[PET-OMAD-S (machine-learned potential)] LiNaPb2Cl6 (R3), ordering with R3 symmetry, 38% of pairs unlike: total energy with respect to the R3 configuration with 100% unlike-atom pairs = 15.30 meV/atom
[DFT (PBEsol)] ZnAl2SnO6 (R3), ordering with R3 symmetry, 46% of pairs unlike: total energy with respect to the R3 configuration with 100% unlike-atom pairs = -20.13 meV/atom
[DFT (PBEsol)] Mg2YAsO6 (R3), ordering with R3 symmetry, 46% of pairs unlike: total energy with respect to the R3 configuration with 100% unlike-atom pairs = -19.35 meV/atom
[SevenNet-l3i5+D3(BJ) (machine-learned potential)] NaLiTa2O6 (R3), R3 order with 50% unlike pairs: total energy with respect to the R3 configuration with 100% unlike-atom pairs = 137.9 meV/atom